[learned potential, on a structure that it relaxed and DFT didn't] PtPdSb2 in #164, (10-10) face: machine-learning force field (MLFF) adsorption energy ΔE_ads of C at a geometry relaxed only with the MLFF = 4.36 eV, E_ads of CH3 (MLIP energy and geometry, no DFT relaxation) = 0.81 eV, MLIP adsorption energy of C relative to that of CH3 (MLIP-relaxed structure, no DFT relaxation) = 3.56 eV
[learned potential, on a structure that it relaxed and DFT didn't] Ho2NiAuSb2 in P-4m2, (001) surface: machine-learning force field (MLFF) adsorption energy ΔE_ads of C at a geometry relaxed only with the MLFF = 3.70 eV, E_ads of CH3 (MLIP energy and geometry, no DFT relaxation) = 0.16 eV, MLIP adsorption energy of C relative to that of CH3 (MLIP-relaxed structure, no DFT relaxation) = 3.54 eV
[learned potential, on a structure that it relaxed and DFT didn't] Ir3Si in #140, (101) face: machine-learning force field (MLFF) adsorption energy ΔE_ads of C at a geometry relaxed only with the MLFF = 1.73 eV, E_ads of CH3 (MLIP energy and geometry, no DFT relaxation) = 0.28 eV, MLIP adsorption energy of C relative to that of CH3 (MLIP-relaxed structure, no DFT relaxation) = 1.44 eV
[learned potential, on a structure that it relaxed and DFT didn't] CoPrSi2 in #63, (110) face: machine-learning force field (MLFF) adsorption energy ΔE_ads of C at a geometry relaxed only with the MLFF = 2.22 eV, E_ads of CH3 (MLIP energy and geometry, no DFT relaxation) = 0.35 eV, MLIP adsorption energy of C relative to that of CH3 (MLIP-relaxed structure, no DFT relaxation) = 1.87 eV
[learned potential, on a structure that it relaxed and DFT didn't] half-Heusler CoZrSb, (100) face: machine-learning force field (MLFF) adsorption energy ΔE_ads of C at a geometry relaxed only with the MLFF = 2.84 eV, E_ads of CH3 (MLIP energy and geometry, no DFT relaxation) = -0.34 eV, MLIP adsorption energy of C relative to that of CH3 (MLIP-relaxed structure, no DFT relaxation) = 3.19 eV
[learned potential, on a structure that it relaxed and DFT didn't] AlIr2Si3 in #224, (111) face: machine-learning force field (MLFF) adsorption energy ΔE_ads of C at a geometry relaxed only with the MLFF = 3.56 eV, E_ads of CH3 (MLIP energy and geometry, no DFT relaxation) = -0.25 eV, MLIP adsorption energy of C relative to that of CH3 (MLIP-relaxed structure, no DFT relaxation) = 3.81 eV
[learned potential, on a structure that it relaxed and DFT didn't] L12 TiPd3 in Pm-3m, (111) surface: machine-learning force field (MLFF) adsorption energy ΔE_ads of C at a geometry relaxed only with the MLFF = 3.45 eV, E_ads of CH3 (MLIP energy and geometry, no DFT relaxation) = 0.43 eV, MLIP adsorption energy of C relative to that of CH3 (MLIP-relaxed structure, no DFT relaxation) = 3.02 eV
[learned potential, on a structure that it relaxed and DFT didn't] CuNiHo2Sb2 in #115, (001) face: machine-learning force field (MLFF) adsorption energy ΔE_ads of C at a geometry relaxed only with the MLFF = 3.26 eV, E_ads of CH3 (MLIP energy and geometry, no DFT relaxation) = -0.44 eV, MLIP adsorption energy of C relative to that of CH3 (MLIP-relaxed structure, no DFT relaxation) = 3.70 eV
[learned potential, on a structure that it relaxed and DFT didn't] PrCo2As2 in I4/mmm, (001) surface: machine-learning force field (MLFF) adsorption energy ΔE_ads of C at a geometry relaxed only with the MLFF = 2.87 eV, E_ads of CH3 (MLIP energy and geometry, no DFT relaxation) = 0.33 eV, MLIP adsorption energy of C relative to that of CH3 (MLIP-relaxed structure, no DFT relaxation) = 2.54 eV